Computed values

formula & symmetry & system & method & remark & result \\
\hline
Mo(C2H4)Cp2Cl adsorbed on Mo(110) & - & - & RPBE//rev-vdW-DF2 & the same calculation in rev-vdW-DF2 missed its lab check; some starts fell apart, so it may be short-lived & formation energy (against Mo(s), CH4(g), HCl(g) and H2(g)) 12.43 eV \\
polar orthorhombic ZrO2 with Ti substituting for 12.5% of the cations & - & (001)-oriented film at +2% biaxial strain, single Zr28Ti4O64 special quasirandom structure & PBEsol & not checked against measurements & calculated band gap (counting any defect levels) 3.07 eV \\
indium gallium zinc oxide InGaZnO4 & P2/m, no. 10 & oxygen divacancy, cation-ordered cell, pair of O sites: 1 Ga + 3 In neighbours, average bond length 2.15 Å, and 1 Ga + 3 In neighbours, average bond length 2.15 Å, M = 1 μB at charge +3, M = 0 μB at charge +2 & r²SCAN & one charge is never the lowest (negative U); such barriers missed their lab check, and real ones can be far lower & classical capture barrier from the configuration-coordinate curves (electron capture at charge +3) 0.09 eV; Marcus capture barrier (electron capture at charge +3) 0.05 eV; classical capture barrier from the configuration-coordinate curves (hole capture at charge +2) 0.02 eV; Marcus capture barrier (hole capture at charge +2) 0.01 eV \\
iridium oxide IrO2 & P4_2/mnm, no. 136 & rutile-type structure, in tension along [100], other stresses relaxed & r²SCAN & run without spin, though a magnetic state lies lower at the highest stress & transverse strain (along [010], at 30% tensile strain) -19.2 %; transverse strain (along [010], at 32.5% tensile strain) -20.3 %; transverse strain (along [010], at 35% tensile strain) -21.5 %; transverse strain (along [010], at 37.5% tensile strain) -22.4 % \\
180° DW on (10-10) in wurtzite-type ZnSe & - & IDB* zigzag inversion domain boundary, -3% biaxial strain perpendicular to the c axis & HSE06 on r²SCAN+rVV10 geometries & not checked against measurements; small changes of the gap are unreliable & calculated band gap (of a single domain, on the supercell's k-mesh) 2.36 eV; calculated band gap (with the walls, on the supercell's k-mesh) 2.43 eV; valence band edge relative to a single domain's -0.02 eV; conduction band edge relative to a single domain's 0.05 eV \\
AlH(CH3)2 + IrCl(CO)3 → AlH(CH3)2Cl + Ir(CO)3 reaction with all species adsorbed on Al/Ir-terminated IrAl(110) & - & - & harmonic transition-state theory on RPBE//rev-vdW-DF2 & a bond is so stretched that an adsorbate may be little more than its pieces; the barrier may be far too high, as the path may not begin at the reactant's lowest pose; only an estimate, as no saddle converged & log10 of the forward rate constant in s⁻¹ (200 °C, per site at unit coverages) 4.2; log10 of the forward rate constant in s⁻¹ (300 °C, per site at unit coverages) 5.6; log10 of the forward rate constant in s⁻¹ (400 °C, per site at unit coverages) 6.6; log10 of the backward rate constant in s⁻¹ (300 °C, per site at unit coverages) -1.3 \\
SiMe3(OMe) adsorbed on W(110), with half a layer of O in threefold hollows (2×1) & - & coverage 0.88 per nm², reacted: split into SiC3H9 (on O) and CH3O (on W), 1 Si-O bond opened & vdW-DF2 & not checked against measurements; other products may be lower & reactive adsorption energy from the gas (negative if exothermic) -0.99 eV \\
the reaction CH3C(C)C(CH)CH3* → CH3C(C)C(C)CH3* + H* on Ru(10-11) & - & - & optB88-vdW//rev-vdW-DF2 & not checked against measurements & reaction energy (each species adsorbed separately) -0.46 eV \\
aqueous-phase Si–N bond breaking by H3PO4 in silicon nitride modeled by the SiF3-N(SiH3)2 cluster & - & with 3 extra explicit water molecules and 1 M etchant, via an associative route & ωB97M-V/C-PCM//B3LYP-D4 & this method missed its lab check & Gibbs energy of the reactant complex relative to the separated reactants (25 °C) 26.3 kJ/mol; Gibbs energy of the first transition state relative to the separated reactants (Si-O forms, 25 °C) 27.6 kJ/mol; Gibbs energy of the first intermediate relative to the separated reactants (adduct, 25 °C) 24.1 kJ/mol; Gibbs energy of the second transition state relative to the separated reactants (H transfer, 25 °C) 47.8 kJ/mol; Gibbs energy of the second intermediate relative to the separated reactants (adduct, 25 °C) 19.2 kJ/mol; Gibbs energy of the third transition state relative to the separated reactants (Si-N breaks, 25 °C) 31.0 kJ/mol \\
the gas-phase dissociative ionization e⁻ + Mo(vinyl)F5 → MoF5⁺ + C2H3 + 2 e⁻ & - & - & PBE0-D3(BJ)//ωB97X-D3(BJ) & not checked against measurements & thermochemical threshold energy at 0 K 11.42 eV \\
Ir_n cluster (n = 3) on Si(100)-(2×1) precovered with one OH + H pair per dimer, all OH on a single side of the dimer row & - & most stable isomer identified, with any surface reaction & PBEsol & the same calculation in r2SCAN+rVV10 missed its lab check; an atom lies within the surface; it reacts with the surface, and a lower structure may well be missing & binding energy per atom against isolated adatoms (positive if bound) 0.50 eV; energy per atom relative to the bulk metal 0.60 eV; binding energy per atom against free atoms (positive if bound) 7.77 eV \\
amorphous SiO2 with 4.1 OH per nm² & - & etch step (*O)2SiF2 + HF(g) + H2O(g) → (*O)SiF3 + *OH + H2O(g) (HF breaking the Si-O back bond, with H2O as the proton's relay; once the site has reacted with 1 HF), at a site where one Si atom starts bonded to F at 1.57, F at 1.58, O at 1.59, O at 1.61 Å, 1.45 nm² cell & HSE06-D3(BJ)//r²SCAN+rVV10 & r2SCAN+rVV10 missed its lab check on barriers; one patch of a glass that a learned potential made; one site of one small amorphous model; the surface is metastable, as it has a lower form & activation barrier (from the adsorbed state) 0.61 eV; transition-state energy (relative to the separated reactants) -0.74 eV; reverse barrier (from the adsorbed products) 0.31 eV; overall barrier (largest rise from any state to a later one, desorption included) 0.79 eV \\
third transition state in the aqueous cleavage of the Si-Si bond of Si(OH)3-SiH2OH (a cluster model of silicon) by HF2⁻ & - & 3 further explicit waters, etchant at 1 mol/L, associative path; at this point: 2 H transfers & ωB97M-V/SMD//B3LYP-D4 & - & intrinsic atomic orbital charge on the central Si 1.96 e; intrinsic atomic orbital charge on the leaving Si 0.41 e \\
unsupported 4-cation-layer ZrO2 (001) slab cleaved from the tetragonal P42/nmc phase & - & (a, b, c) = (3.6, 3.6, 5.2) Å for indexing, 2:1 F-for-O exchange on both faces, 2 O replaced per face per 26 Å² cell & r²SCAN on r²SCAN+rVV10 geometries & not checked against measurements; the film left that phase as it relaxed, and what it became depends on the search & excess energy per surface area (mean of both faces, relative to the crystal and free HF and H2O at 0 K) -1.450 J/m²; energy relative to the bulk monoclinic (P21/c) phase and free HF and H2O at 0 K -505.0 meV per cation; energy change from the bare film (per O replaced by 2 F, taking up HF and giving off H2O, negative if favorable) -2.274 eV; magnitude of the difference between its faces' vacuum levels 0.00 eV \\
hexagonal CdS & - & Mg in an interstitial position, optimal growth conditions for doping, Mg at -1.83 eV on a chemical-potential scale where the pure element is 0 & r²SCAN+rVV10 with HSE06 band edges & a lower state may be missing; not checked against measurements & formation energy with Fermi level at valence band top (charge +2) -1.47 eV; formation energy with Fermi level in mid gap 0.76 eV \\
Pt (111), bare & - & HfI4 adsorbed, 1.07 nm² of surface per supercell & transition-state theory on rev-vdW-DF2//r²SCAN+rVV10 & this method missed its lab check on desorption; its electronic state is in doubt & Arrhenius activation energy of molecular desorption (250 °C) 3.62 eV; log10 of the rate constant of molecular desorption in s⁻¹ (150 °C) -25.4; log10 of the rate constant of molecular desorption in s⁻¹ (250 °C) -17.1; log10 of the rate constant of molecular desorption in s⁻¹ (350 °C) -11.5; log10 of the rate constant of molecular desorption in s⁻¹ (450 °C) -7.5 \\
Ru-substituting Co at the [001] symmetric tilt Σ5 (310) grain boundary in CsCl-type RuAl & - & lowest-energy site, one solute atom per 0.84 nm² & r²SCAN & - & shortest Co-Al distance from the solute 2.38 Å; shortest Co-Ru distance from the solute 2.50 Å; Bader charge of the Co solute -0.23 e; Hirshfeld magnetic moment of the Co solute 1.87 μB; Voronoi volume of the Co solute 15.5 Å³ \\
Cu-for-Si substitution at the (011) twin interface in MnP-type NiSi & - & 1 solute atom per 0.66 nm² & RPBE & not checked against measurements & Rice-Wang change in the work of separation per solute atom (negative if embrittling) (solute at its most stable site on either fracture surface) -0.26 eV \\
the reaction CH3N* → CH3* + N* on Ir(111) & - & - & RPBE//rev-vdW-DF2 & not checked against measurements & reaction energy (each species adsorbed separately) 0.41 eV \\
palladium silver phosphide Pd5AgP & P4/mmm, no. 123 & single-crystalline, specularity parameter p = 0, average over crystal orientations & PBEsol + a Boltzmann size-effect model & not checked against measurements; its bulk resistivity comes from a calculation that missed its lab check & square-wire resistivity at 295 K (5 nm wide) 33.5 μΩ cm; square-wire resistivity at 295 K (10 nm wide) 21.4 μΩ cm; square-wire resistivity at 295 K (20 nm wide) 15.2 μΩ cm; square-wire resistivity at 295 K (50 nm wide) 11.5 μΩ cm \\
nitrided SiO2 on Si0.75Ge0.25(110) strained to Si & - & Si atom (bonded to 1 N at 1.71 Å and 3 Si at 2.35 to 2.36 Å; 1.1 Å into the Si0.75Ge0.25 from the interface) in a stack & HSE06 & one small model of the interface & intrinsic-atomic-orbital (IAO) charge of Si (ground state) 0.40 e \\
Co(0001)-(1×1)-H with H in fcc sites & - & H2 adsorbed, 0.84 nm² of surface per supercell & r²SCAN+rVV10 & not checked against measurements & molecular adsorption energy (negative if bound) -0.04 eV \\
interstitial hydrogen near the interfaces of a HfO2/SiO2 bilayer dielectric on Si(001) & - & 6.5 Å on the Si side of interface 1, the top Si(001) face under SiO2, coordinated by 2 Si at charge +1 and by 1 Si at charge -1 & TASK & one site in one model; its depth differs with its charge; the same calculation in HSE06 missed its lab check & transition level above valence band of Si (+1/-1) 0.66 eV \\
clean (110) face of TiO2 in the rutile structure & - & surface Ti atom (bonded to 5 O; 1.4 Å below the surface's top heavy atom; one of 6 alike) & r²SCAN on r²SCAN+rVV10 geometries & - & Bader charge of Ti (ground state) 2.29 e \\